Computed values

borophosphosilicate glass with three B and two P to 14 Si (modelled as Si28B6P4O75), reaction B-O + H2 → B-H + H-O of one molecule with one B-O bond, at one 1.35 Å bond picked as typical, with the attacked B bonded to 3 O, and the leaving O to 1 B and 1 Si at an angle of 142° to the bond, in the product / r²SCAN+rVV10 (remark: the glass is a bond-switching model) / separation between the B under attack and the departing O: 2.32 angstrom / distance of the molecule's attacking hydrogen atom from the attacked boron atom: 1.19 angstrom / distance d(H–H) between the molecule's attacking atom and the atom being transferred: 3.20 angstrom / distance between the leaving O and the transferred H: 0.97 angstrom